Computed values

Within HSE06, K2CdSnI6 (space group R3) is found to have a volume of 43.3 Å³ per atom.
MgY2Ni9 (space group R3m) (-1.5% biaxial strain in the (10-10) plane) was studied in r²SCAN, where its density of states within about 0.4 eV of the Fermi level equals 0.816 states/eV per atom, its spin polarisation near the Fermi level equals -38.42 % and its largest spin moment on one atom equals 0.407 μB.
Be2ZnSe3 (space group Cc, monoclinic) was studied in HSE06, where its computed band gap equals 3.55 eV.
Within PBEsol+D3, MgCdCu3Ga (space group P6_3mc, hexagonal) is found to have a density of states within about 0.4 eV of the Fermi level of 0.200 states/eV per atom.